Crystal & Symmetry & Theory & Result & experiment \\
\hline
monoclinic CaGe$_4$O$_9$ & C2 & DFT-r2SCAN & mass per unit volume 4.65 g/cm^3; energy above the lowest-energy combination of other phases 27 meV atom⁻¹; atomization energy per atom 5.14 eV per atom & CaGe4O9 (hexagonal): density 4.61 g/cm³ \\
MoSi2-type Hf$_2$Cu & - & DFT-r2SCAN & mass per unit volume 12.62 g/cm^3; energy above the lowest-energy combination of other phases -41 meV atom⁻¹; atomization energy per atom 5.74 eV per atom; density of states at the Fermi level 0.47 per eV per atom & - \\
monoclinic Ag$_2$Al$_2$TeSe$_3$ & C2 & r2SCAN+rVV10 & mass per unit volume 5.13 g/cm^3; energy above the lowest-energy combination of other phases 26 meV atom⁻¹; atomization energy per atom 3.67 eV per atom & - \\
orthorhombic HfCoGe$_2$ & Pbam & DFT-PBEsol & mass per unit volume 10.80 g/cm^3; energy above the lowest-energy combination of other phases 18 meV atom⁻¹; density of states at the Fermi level 0.75 per eV per atom & - \\